Simulation summary

[RPBE//rev-vdW-DF2] BHCl adsorbed on Rh(100) (remark: the same calculation in rev-vdW-DF2 missed its lab check; some starts fell apart, so it may be short-lived): formation energy E_f with respect to gaseous BH3, HCl and H2 = -1.89 eV
[optB88-vdW//rev-vdW-DF2] Al(CH3CH(CH2)CH3)(iPr-amd) adsorbed on Al/Cu-terminated η2-CuAl(001) (axes b < c < a), iPr-amd: N,N'-diisopropylacetamidinate (remark: the same calculation in rev-vdW-DF2 missed its lab check): E_form using solid Al and CH4, NH3 and H2 gases as references = 5.83 eV
[r2SCAN+rVV10//rev-vdW-DF2] CH2CHC(ads) on Ni2Al3(10-11) with Al termination (remark: the same calculation in rev-vdW-DF2 missed its lab check): formation energy referenced to gas-phase CH4 and H2 = 2.95 eV
[RPBE//rev-vdW-DF2] SiH3SiH2 adsorbed on Si-terminated Mo3Si(110) precovered with 5.9 I per nm², lateral cell area: 1.35 nm² (remark: the same calculation in rev-vdW-DF2 missed its lab check on clean surfaces): formation energy referenced to gas-phase SiH4 and H2 = 1.04 eV
[HISS] an O vacancy near the interface of Al2O3 on As-terminated GaAs(001), 2.2 Å into the amorphous Al2O3 from interface 1, the upper As-terminated (001) face of GaAs against Al2O3, at a site bonded to 4 Al, Fermi level at the VBM of GaAs, against O2 molecules (remark: one site in one model; includes a wider rearrangement of the stack; not checked against measurements): formation energy (q = +1) = 5.90 eV
[optB88-vdW//rev-vdW-DF2] Al(C2H5)F adsorbed on Al-terminated NiAl(100) (remark: the same calculation in rev-vdW-DF2 missed its lab check): E_form using solid Al and CH4, HF and H2 gases as references = -1.84 eV
[hybrid DFT (HSE06)] near-interface C interstitial in nitrided SiO2/4H-SiC on the polar faces, 0.6 Å into the amorphous SiO2 from interface 2, the C face, (000-1), of 4H-SiC against nitrided SiO2, bonded to 1 N + 1 O + 1 Si at charge +2, bonded to 1 N + 1 O + 2 Si at charge -2, Fermi level at the VBM of 4H-SiC, against graphite (remark: one site in one model; its depth differs with its charge; not checked against measurements): formation energy (q = +1) = 3.16 eV
[RPBE//rev-vdW-DF2] CCHCH2CHCCHCO(ads) on Pt(111) (remark: the same calculation in rev-vdW-DF2 missed its lab check): formation energy E_f with respect to gaseous CH4, H2O and H2 = 9.67 eV
[RPBE//rev-vdW-DF2] SiH3SiH2SiH2 adsorbed on Ru/Si-terminated CsCl-type RuSi(110) precovered with 2.1 tmm per nm², 0.97 nm² cell, tmm: trimethylenemethane (remark: the same calculation in rev-vdW-DF2 missed its lab check on clean surfaces; the surface itself rearranges; an adsorbate has partly split): formation energy referenced to gas-phase SiH4 and H2 = -1.46 eV, ΔΔE_ads vs. clean surface (positive = weaker binding) = 0.45 eV
[RPBE//rev-vdW-DF2] H adatom on the Si-terminated (011) facet of RhSi in the MnP structure type, with lattice parameters b < a < c and 6.3 Cl atoms per nm² preadsorbed, lateral cell area: 1.58 nm² (remark: the same calculation in rev-vdW-DF2 missed its lab check on clean surfaces): reaction energy of formation from gaseous H2 = -0.19 eV, ΔΔE_ads vs. clean surface (positive = weaker binding) = 0.04 eV
[DFT (r2SCAN)] O interstitial in an amorphous Ga-Zn mixed oxide (Ga:Zn = 2:1 by moles of metal), at a site where it rests at charge 0 as a peroxide ion, with O bonded to Ga at 1.89 Å, Ga at 2.00 Å, Zn at 2.45 Å, and O bonded to Zn at 1.97 Å, Ga at 2.07 Å, Fermi level at the conduction band minimum, against ½O2 (remark: a learned potential made the glass; not checked against measurements, and a related check on crystals missed; one site in one model): defect formation energy, q = -2 = -1.61 eV
[hybrid DFT (HSE06)] interstitial H near the a-Al2O3/a-SiO2 interface, on the a-Al2O3 side, 2.6 Å from interface 1, bonds: 1 O at charge +1, 2 Al at charge -1, Fermi level at the valence band maximum of a-Al2O3, chemical potential from H2 molecules (remark: one site in one model; its depth differs with its charge; not checked against measurements): formation energy (q = -1) = 4.11 eV
[HISS] intact O2 molecule in the interstitial space of amorphous In–Ga–Zn oxide (In/Ga/Zn = 2/1/1), avg. of sites next to voids, EC − EF = 0, ref. O2(g) (remark: a learned potential made the glass; not checked against measurements, and a related check on crystals missed; without dispersion): defect formation energy, q = -1 = -0.02 eV
[r2SCAN+rVV10//rev-vdW-DF2] HCO on C6H6-precovered Mo(321) (1.2 C6H6/nm²), lateral cell area: 1.67 nm² (remark: the same calculation in rev-vdW-DF2 missed its lab check on clean surfaces): formation energy E_f with respect to gaseous CH4, H2O and H2 = 0.22 eV
[RPBE//rev-vdW-DF2] PCH3 adsorbed on Al/Cu-terminated θ-CuAl2(101) (remark: the same calculation in rev-vdW-DF2 missed its lab check): formation energy E_f with respect to gaseous CH4, PH3 and H2 = 0.15 eV
[optB88-vdW//rev-vdW-DF2] H/NiSi2(111) (adatom, Si-terminated surface, preadsorbed Ni at 13.0 nm⁻²), lateral cell area: 1.15 nm² (remark: the same calculation in rev-vdW-DF2 missed its lab check on clean surfaces): reaction energy of formation from gaseous H2 = -0.03 eV, ΔΔE_ads vs. clean surface (positive = weaker binding) = 0.27 eV